formula & symmetry & system & method & remark & result \\
\hline
post-reaction complex of the abstraction Al(C2H5)3 + NH2 → Al(C2H4)(C2H5)2 + NH3 in the gas phase & - & doublet & r2SCAN-D4//ωB97X-D3(BJ) & not checked against measurements & ΔH(298 K) relative to separated reactants -164.6 kJ mol⁻¹ \\
the gas-phase oxidative addition RhCl(CO)2 + H2S → RhH(SH)Cl(CO)2 & - & - & PW6B95-D3(BJ)//ωB97X-D3(BJ) & the same calculation in ωB97M-V missed its lab check on transition metals' reaction enthalpies & ΔrH(298 K) -34.1 kJ mol⁻¹ \\
C2SiTi3 & P63/mmc, No. 194 & Mn at an interstitial site & RPBE on r2SCAN geometries & - & magnetic moment on the Mn atom 1.08 Bohr magnetons \\
wurtzite ZnS with Cd on 8.33% of the cation sites & - & stress-free, one quasi-random Zn44Cd4S48 cell & DFT-PBEsol & not checked against measurements & clamped static relative permittivity perpendicular to the c axis 8.77; ε33^S (static) 9.32; εxx^∞ (x ⊥ c) 6.01; extraordinary component of the high-frequency dielectric tensor, E ∥ c 6.14 \\
SiC & P63mc & interstitial C at the Si core of the Frank partial of vacancy type, 4H polytype, Burgers vector 1/4[0001], line along ⟨11-20⟩, fault plane (0001), lowest core structure found, one defect per 12.3 Å of line & DFT-r2SCAN & not checked against measurements & (+2/0) transition level above the bulk valence band maximum for the defect at the dislocation core 0.71 eV; (0/-1) transition level above the bulk valence band maximum for the defect at the dislocation core 1.52 eV; Fermi level above the bulk VBM at which the defect in the bulk changes between charge states +2 and +1 0.63 eV; Fermi level above the bulk VBM at which the defect in the bulk changes between charge states +1 and 0 1.13 eV; Fermi level above the bulk VBM at which the defect in the bulk changes between charge states 0 and -1 2.22 eV; Fermi level above the bulk VBM at which the defect in the bulk changes between charge states -1 and -2 2.32 eV \\
In-Ga-Zn oxide (amorphous, 2:3:1 metal atomic ratio) & - & O atom (neighbours Ga at 1.83 Å (which has 4 O), Ga at 1.87 Å (4 O), In at 2.00 Å (5 O)), defect-free, quenched sample 4 & r2SCAN ΔSCF & not checked against measurements; a learned potential made the glass & O 1s core-level shift (CLS) from the mean O binding energy in the pristine film 0.50 eV \\
β-Si3N4(0001) functionalized with NH2 at 6.0/nm² and NH at 6.0/nm² & - & band of the symmetric N-H stretch of hydrogen-bonded NH2 bonded to Hf and Si (one mode per cell) at the reacting site after the step N-H* + HfCl4 → N-HfCl3* + HCl, 1.5 nm² cell & rev-vdW-DF2 & such values missed their lab check in r2SCAN+rVV10; the product may have lower forms & vibrational frequency in the harmonic approximation 3267 cm⁻¹ \\
HfO2 & Pca21 & N on O's site next to Sc on Hf's site, charge +2, at a 3-fold site of O, C1 symmetry, local vibrational mode: the only one & DFT-r2SCAN & its lab check passed, but had no case like this & harmonic ¹⁴N → ¹⁵N isotope shift for the defect N atom -20.2 cm⁻¹ \\
Si (Fd-3m) with S on 0.781% of the Si sites (3.9×10²⁰ cm⁻³) & - & periodic array of neutral dopants, at the undoped r2SCAN lattice, no spin-orbit coupling & DFT-r2SCAN & not checked against measurements; its carriers are neither clearly free nor bound; the conduction band edge is ill-defined & change in energy on doping of the lowest level arising from the conduction band edge splitting -0.175 eV; CB-edge spectral weight in the lowest split level 52 %; energy of the second-lowest split conduction-band-edge level in the doped crystal relative to the undoped edge 0.054 eV; CB-edge spectral weight in the 2nd-lowest split level 25 %; doping-induced shift of the third-lowest sublevel of the split conduction band edge 0.220 eV; spectral weight of the third-lowest level into which the conduction band edge splits 21 % \\
Si(110), with one H on each top Si atom, then modified (added H: 1.6 per nm²) & - & recoil ejection of SiH2 from the surface, kick along the outward normal to the group SiH2 as a whole, which has 2 Si-Si bonds to the surface and whose Si lies 1.30 Å below the highest atom, 1.25 nm² cell at 0 K & DFT-r2SCAN & - & average Si-Si bond length to the surface before the kick 2.37 Å; mean Si-H bond length within the group before the kick 1.49 Å; initial net Bader charge of the group 0.09 e \\
gas-phase ion-pair formation e⁻ + Si(NH2)(NMe2) → Si(NH2)⁻ + NMe2⁺ (rearranged) + e⁻ & - & - & PBE0-D3(BJ)//ωB97X-D3(BJ) & not checked against measurements; a ground state's spin is unsure & thermochemical threshold Eth(0 K) 9.37 eV \\
amorphous In-Ga oxide (In:Ga = 1:2) & - & Ga atom (neighbours O at 1.84, 1.94, 1.95 and 2.01 Å; H at 1.64 Å; nearest metal Ga at 3.06 Å; 1.64 Å from the defect) at an O vacancy holding one H (charge +1; as H on metal; the missing O was bonded to 1 In and 2 Ga; nearest metals Ga at 1.9 Å, In at 2.2 Å, Ga at 2.3 Å, Ga at 3.1 Å and Ga at 3.7 Å) & r2SCAN ΔSCF & not checked against measurements; a learned potential made the glass; without the cell's charged background, about 0.2 eV higher per unit of positive charge & Ga 2p core-level shift (CLS) from the mean Ga binding energy in the pristine film 0.41 eV \\
galena (PbS) & Fm-3m & Ag on Pb's site, with the pure elements as reservoirs & DFT-HSE06 & not checked against measurements & defect formation energy at mid-gap 0.80 eV; defect charge state q (EF at midgap) -1 e; formation energy at the VBM for charge state -1 1.20 eV \\
gas-phase dissociation Sb(SMe)3 → Sb(SMe)2 + SMe & - & - & CCSD(T)//ωB97X-D3(BJ) & not checked against measurements & bond dissociation energy at 0 K 2.45 eV \\
lithium and hafnium co-doped GaN, rocksalt phase, at 8.33% and 16.7% of the cation sites, respectively & - & stress-free, one quasi-random Ga36Hf8Li4N48 cell & DFT (LDA) & not checked against measurements & cell length a 4.266 Å \\
CN adsorbate on D0₂₃-type ZrAl3(110), Al termination & - & - & optB88-vdW//rev-vdW-DF2 & the same calculation in rev-vdW-DF2 missed its lab check & ΔE_form with CH4, NH3 and H2 gases as the energy reference 1.79 eV \\
α-cristobalite SiO2 cut along the (101) plane and hydroxylated to 4.9 Q³ Si–OH groups per nm² & - & etch step (*O)2(*S)SiF + HF(g) + NH3(g) → (*O)2SiF2 + *SH + NH3(g) (HF breaking the Si-S back bond, with NH3 as the proton's relay; S in place of one of the site's O neighbours), 1.63 nm² cell & r2SCAN+rVV10 & - & E_HOMO (slab, before reaction, vs. vacuum) -7.27 eV; lowest unoccupied orbital energy of the initial slab on the absolute vacuum scale -1.59 eV; highest occupied eigenvalue of the reacted slab, referenced to the vacuum level, with no gas-phase products present -7.29 eV; slab LUMO energy vs. vacuum after reaction, with any gas-phase product removed -1.60 eV \\
an adatom of Ca on free-standing monolayer 2H-WS2 & - & - & r2SCAN+rVV10 & depends on the cell's size; not checked against measurements & binding energy of the free neutral atom to the sheet (positive if bound) 1.32 eV \\
w-AlN & - & native Al interstitial, net spin 0 μB at charge +3 and 1 μB at charge +2, in a metastable form at charge +2 & HISS & one charge is never the lowest (negative U); such values missed their lab check & vertical optical emission energy, conduction band to defect, charge +3 before capture 0.69 eV; optical ionization energy (vertical) for electron detrapping from charge +2 4.15 eV; vertical optical emission energy, defect to valence band, charge +2 before capture 2.47 eV; vertical absorption energy for exciting a valence band electron to the defect at charge +3 5.93 eV \\
gas-phase silylation WH2Cp2 + SiHCl3 → WH(SiCl3)Cp2 + H2 & - & - & transition-state theory with Eckart tunneling on ωB97M-V//ωB97X-D3(BJ) & not checked against measurements & log₁₀[k∞(100 °C)/(cm³ molec⁻¹ s⁻¹)] -36.8; log₁₀[k∞(200 °C)/(cm³ molec⁻¹ s⁻¹)] -32.0; log₁₀[k∞(300 °C)/(cm³ molec⁻¹ s⁻¹)] -28.8; log₁₀[k∞(400 °C)/(cm³ molec⁻¹ s⁻¹)] -26.6 \\
O interstitial close to the Ge(001)/HfO2 interface & - & 1.1 Å into the Ge from interface 1, the upper (001) face of Ge against HfO2, bonded to 2 Ge at charge +2, bonded to 1 Ge + 1 Hf at charge -2 & TASK & one site in one model; one charge is only metastable; includes a wider rearrangement of the stack; not converged with the cell's size; the same calculation in HSE06 missed its lab check & thermodynamic transition level ε(+2/+1) relative to the Ge valence band maximum 0.84 eV; thermodynamic transition level ε(+1/0) relative to the Ge valence band maximum -0.44 eV \\
zinc-blende InP & F-43m, No. 216 & complex of a N-for-P substitution and an O-for-P substitution, charge +1, atom: In with 1 N at 2.19 Å and 2 P at 2.54 Å, 2.2 Å from the defect & HSE06 ΔSCF on r2SCAN geometries & such values missed their lab check, which had only other elements; one k-point can split like atoms by about 0.3 eV & In 3d core-electron binding energy shift (ΔCEBE) relative to the pristine lattice 1.03 eV \\
Ir(111) slab with a p(2×2) array of O adatoms in threefold fcc positions (¼ monolayer) & - & C atom (in C3CoNO4; bonded to O and Co) of reacted Co(CO)3(NO) (split into C2CoNO3 (on Ir) and CO (on Ir and O)), coverage 0.98 per nm² & r2SCAN ΔSCF on r2SCAN+rVV10 geometries & not checked against measurements; other products may be lower & C 1s CLS with the bare substrate's work function added, vs. gaseous Co(CO)3(NO) (C site bonded to O and Co) -2.04 eV; initial-state part of the C 1s shift (relative to C bonded to O and Co in gaseous Co(CO)3(NO), after adding the adsorbate-free surface's work function) 0.42 eV; final-state (screening) part of the C 1s shift (relative to C bonded to O and Co in gaseous Co(CO)3(NO), after adding the adsorbate-free surface's work function) -2.46 eV \\
C & Fd-3m & Si on C's site next to interstitial H, net spin 1 μB at charge 0 and 0 μB at charge -1, in a metastable form at charge -1 & DD-r2SCAN & the pair isn't bound at some charges & (0/-) defect level above the top of the valence band 3.98 eV; (0/-) defect level below the bottom of the conduction band 1.60 eV \\
O-covered Mo(110) (0.50 ML, threefold sites, 2×1) & - & C atom (in C6H14N; bonded to H, N and 2 C; C-N 1.50 Å, C-C 1.53 Å) of the adsorbed product of the step SiH3(NiPr2) → SiH3* + NiPr2*, coverage 0.89 per nm² & r2SCAN on r2SCAN+rVV10 geometries & the product may have lower forms & Q_Bader of C (ground state) 0.33 e; Q_Bader of C (final state, incl. core-hole charge) -0.72 e; Bader electron gain ΔN of the adsorbate in response to core ionization (overestimates the transferred charge) 0.48 \\
amorphous Ga-Zn oxide (Ga:Zn = 1:1) & - & O atom (neighbours Ga at 1.89 Å (which has 3 O), Ga at 1.90 Å (4 O), Zn at 1.95 Å (4 O); 3.06 Å from the defect) at an O vacancy with one H 3.2 Å away (charge 0; as H on metal; the missing O was bonded to 2 Ga and 1 Zn; the metals nearest to the vacant site are Ga at 1.6 Å, Zn at 1.7 Å, Zn at 2.6 Å, Ga at 3.1 Å and Ga at 3.2 Å) & DFT-r2SCAN & a learned potential made the glass; this form is never the stable one in HSE06 & local s spin magnetization inside the PAW sphere 0.004 electrons; p-orbital spin population in the atom's PAW sphere 0.049 electrons \\
reaction Hf(CH3O)(MeCp)2(CH3)* → Hf(CH3O)(MeCp)2(CH2)* + H* on Si-terminated HfSi(210) (axes b < c < a) & - & - & harmonic transition-state theory on optB88-vdW//rev-vdW-DF2 & the same calculation in rev-vdW-DF2 missed its lab check on barriers & 200 °C forward rate constant, log10(k/s⁻¹) 0.3; 300 °C forward rate constant, log10(k/s⁻¹) 2.6; 400 °C forward rate constant, log10(k/s⁻¹) 4.2; base-10 logarithm of the per-site reverse rate constant in s⁻¹ at 300 °C and unit coverages -1.1; base-10 logarithm of the reactive sticking coefficient at 300 °C -1.5 \\
surface reaction SiHCl3* → SiHCl2* + Cl* on NiSi (111), Ni/Si-terminated, carrying 1.9 Cp per nm² beforehand & - & 1.54 nm² cell & optB88-vdW//rev-vdW-DF2 & the same calculation in rev-vdW-DF2 missed its lab check on clean surfaces' barriers; the surface itself rearranges; the layer rearranges into a higher form than its reference, and a lower one may exist; a lower path, on which other bonds change too, may exist; the clean surface was searched harder than the layer; the saddle is mainly another motion than the bond's breaking; the clean surface's cell may differ in width & change in transition-state energy from the clean surface, with both energies relative to the gas 0.17 eV \\
FeNi & P4/mmm, No. 123 & brittle cleavage parallel to the (001) crystallographic plane, L10 structure, cut between atomic planes 1.77 Å apart, with Ni outermost on one side and Fe on the other & RPBE on rescaled PBEsol geometries & not checked against measurements & relaxed cleavage energy (sum over both faces, 1×1 cell) 4.33 J m-2; sum of the unrelaxed surface energies of the two cleavage faces (γ1 + γ2) 4.38 J m-2; σ_max of the rigid traction–separation curve (estimated at the PBEsol peak position) 29.9 GPa \\
H adsorbed on clean GaN(10-10), coverage 4.1 nm⁻² & - & removal of one surface atom as NH3(g), 0.99 nm² cell & RPBE//r2SCAN+rVV10 & not checked against measurements; an upper bound & E_rem, lowest value among the sites found, any ligands sourced from the surface 2.59 eV \\
F on O's site in amorphous In-Ga-Zn oxide (In:Ga:Zn = 2:1:1) & - & at an O site originally bonded to Ga at 1.86 Å, Ga at 1.88 Å, Zn at 2.10 Å, In at 2.14 Å & DD-PBE0 & a learned potential made the glass; not checked against measurements; one site in one model; includes a lasting rearrangement of the glass & Fermi level, counted upwards from the conduction band minimum, at which the ion takes two electrons and parts into a neutral O vacancy and a distant ion (charge +1) 0.34 eV \\
TiB2 & P6/mmm & K on Ti's site & DFT-r2SCAN & - & QTAIM atomic charge q(K) 0.46 e; magnetic moment on the K atom 0 Bohr magnetons; Ω_rel 11.2 Å3; closest K-B contact 2.46 Å; closest K-Ti contact 3.03 Å \\